Simulation summary

| Compound | Symmetry | Case | Theory | Volume [Å³ per atom] |
|---|---|---|---|---|
| ordered NaBr0.5I0.5 | R-3m, No. 166 | - | SevenNet-l3i5 (machine-learned potential) | 31.2 |
| Cr3Ti4 | I4/mmm, No. 139 | - | PET-OMat-S (machine-learned potential) | 14.6 |
| Ru2NiAl | Fm-3m | +0.5% biaxial strain in the (001) plane | PET-OMat-S (machine-learned potential) | 13.0 |
| ordered Hf0.5Ti0.5Au4Zn3 | Cmmm, No. 65 | uniaxial strain ε = -1.2% along [100] | MACE-MPA-0 (machine-learned potential) | 16.8 |